Crystal	Space group	Case	Theory	Result
PtCoBa₂N	P4/mmm, tetragonal	under 6 GPa	PBEsol	density of states within about 0.4 eV of the Fermi level 0.425 states/eV per atom; largest spin moment on one atom 0.685 μB
Sn₂GePb₅	Imm2, orthorhombic	-	PBEsol	density of states within about 0.4 eV of the Fermi level 0.248 states/eV per atom
NbPt4Se8Te2	P3m1	at 0.5 GPa	rVV10	density of states within about 0.4 eV of the Fermi level 0.393 states/eV per atom
Cd₃S₂Te	P3̄m1, trigonal	-	optPBE-vdW	density of states within about 0.4 eV of the Fermi level 0.201 states/eV per atom
TiHf₃C₂S₂	P3m1, trigonal	-	LDA	density of states within about 0.4 eV of the Fermi level 0.236 states/eV per atom
Ru2In3Pb	Fmmm	-	OFR2	density of states within about 0.4 eV of the Fermi level 0.579 states/eV per atom
Ga₂CoO₆	Pnnm, orthorhombic	-	r2SCAN	density of states within about 0.4 eV of the Fermi level 0.372 states/eV per atom; spin polarisation near the Fermi level -98.29 %; largest spin moment on one atom 1.010 μB
Ta₃ZrSi₂C₆	P3m1, trigonal	-	HSE06	density of states within about 0.4 eV of the Fermi level 0.191 states/eV per atom
ZnAl₅	Pmma, orthorhombic	-	PBEsol	density of states within about 0.4 eV of the Fermi level 0.380 states/eV per atom
VWSTe₃	P3m1, trigonal	-	vdW-DF-cx	density of states within about 0.4 eV of the Fermi level 0.364 states/eV per atom; spin polarisation near the Fermi level -15.81 %; largest spin moment on one atom 0.968 μB
PbSi₇C₃Ge₅	R3m, rhombohedral	-	OFR2	density of states within about 0.4 eV of the Fermi level 0.106 states/eV per atom
Ni₉CrSc₂	P4/mmm, tetragonal	uniaxial ε_[001] = +1.5%, ε_⊥ = 0	PBEsol+SOC	density of states within about 0.4 eV of the Fermi level 0.875 states/eV per atom; largest spin moment on one atom 1.200 μB; largest orbital moment on one atom, in size 0.012 μB
AlRuTi	Amm2, orthorhombic	-	r²SCAN+rVV10	density of states within about 0.4 eV of the Fermi level 0.941 states/eV per atom
gallium(III) antimonide	Pa3̄, cubic	+1.6% biaxial strain in (111), no Poisson relaxation	MS1	density of states within about 0.4 eV of the Fermi level 0.180 states/eV per atom
Mn₄WTi	P3̄m1, trigonal	-	HSE03	density of states within about 0.4 eV of the Fermi level 0.942 states/eV per atom
Pd₄RuFe₃Sc₈	I4/mmm, tetragonal	-	r2SCAN	density of states within about 0.4 eV of the Fermi level 0.326 states/eV per atom